First-principles data

RPBE gives a freestanding sheet of GeBiSbTe4 (+2.4% biaxial strain in its plane) (remark: doubtful) an electron affinity χ of 5.28 eV. HSE predicts that a 2D slab of Bi$_2$Te$_3$ (bismuth telluride) has an electron affinity χ of 4.39 eV. PBE+D3(BJ) predicts that a sheet of SnBrI (on the lattice of PbBrI) (remark: doubtful) has an electron affinity χ of 3.94 eV. rSCAN gives a sheet of ZrTe2 an electron affinity χ of 5.24 eV. GGA-PBEsol gives a 2D slab of CrWO$_6$ (remark: doubtful) an electron affinity χ of 8.02 eV. GGA-PBE predicts that a 2D slab of Mo$_2$Se$_3$Te (remark: doubtful) has an electron affinity χ of 4.07 eV. r²SCAN gives a 2D slab of Ge$_2$SSe an electron affinity χ of 3.28 eV. PBE+D3 gives a 2D slab of MgO (magnesium oxide) an electron affinity χ of 1.95 eV. GGA-PBE gives a sheet of NiCl2 (on the lattice of ZnCl2) an electron affinity χ of 5.64 eV. RPBE gives a 2D slab of Sn$_3$SSe$_5$ (+1% biaxial strain in its plane) (remark: doubtful) an electron affinity χ of 5.05 eV. GGA-PBEsol gives a 2D slab of GaIn$_3$Se$_4$ (+1% biaxial strain in its plane) an electron affinity χ of 4.42 eV. MS2 gives a 2D slab of ScAsSe$_2$Te (remark: doubtful) an electron affinity χ of 4.27 eV. DFT-LDA predicts that a 2D slab of CrCl$_3$ (chromium(III) chloride) (+2% biaxial strain in its plane) has an electron affinity χ of 4.94 eV. GGA-PBEsol gives a 2D slab of PbCl$_2$ (lead(II) chloride) (on the lattice of PbBr2) an electron affinity χ of 4.33 eV. WC gives a 2D slab of BiSc$_2$SbSe$_4$Te$_2$ (remark: doubtful) an electron affinity χ of 3.07 eV. HSE gives a 2D slab of SnSb$_2$Te$_4$ an electron affinity χ of 4.10 eV. r²SCAN predicts that a 2D slab of SnGeO$_2$ (+2.4% uniaxial strain along a shortest lattice vector) has an electron affinity χ of 2.44 eV. LAK gives a 2D slab of AlS (aluminum monosulfide) (on the lattice of AlSe) an electron affinity χ of 3.34 eV. rSCAN gives a 2D slab of WSSe (-1.5% biaxial strain in its plane) (remark: doubtful) an electron affinity χ of 3.32 eV. GGA-PBE gives a 2D slab of Sc$_2$Sb$_2$S$_3$Te$_2$Se (remark: doubtful) an electron affinity χ of 3.73 eV. HSE06@PBE predicts that a 2D slab of GeS (germanium monosulfide) has an electron affinity χ of 3.11 eV. optB88-vdW predicts that a 2D slab of ZrS$_2$ (zirconium disulfide) has an electron affinity χ of 5.58 eV. optB86b-vdW predicts that a 2D slab of ScSbSe$_2$Te (remark: doubtful) has an electron affinity χ of 4.83 eV. r²SCAN gives a 2D slab of ZnGa$_2$S$_4$ (zinc thiogallate) an electron affinity χ of 3.81 eV. PBE+D3(BJ) predicts that a sheet of Bi2Sb4Se6Te3 (+1.2% biaxial strain in its plane) has an electron affinity χ of 4.97 eV. PBEsol+SOC predicts that a 2D slab of WS$_2$ (tungsten disulfide) (-2% biaxial strain in its plane) has an electron affinity χ of 5.49 eV. GGA-PBEsol predicts that a 2D slab of SnTiHf$_2$S$_8$ (+3.2% biaxial strain in its plane) has an electron affinity χ of 5.81 eV. DFT-LDA predicts that a 2D slab of MnBr$_2$ (manganese bromide) (remark: not the ground state) has an electron affinity χ of 4.71 eV. WC gives a 2D slab of Sb$_2$SeTe$_2$ (+1.5% uniaxial strain along a shortest lattice vector, other dimensions held) (remark: doubtful) an electron affinity χ of 4.19 eV. DFT-LDA gives a 2D slab of SnGeSeTe (+1.6% uniaxial strain in its plane, at right angles to a shortest lattice vector, other dimensions held) (remark: doubtful) an electron affinity χ of 3.57 eV. GGA-PBE predicts that a 2D slab of MoS$_2$ (molybdenum disulphide) has an electron affinity χ of 4.34 eV. DFT-LDA gives a 2D slab of CdTeMoO$_6$ (-1.5% uniaxial strain in its plane, at right angles to a shortest lattice vector) an electron affinity χ of 5.15 eV.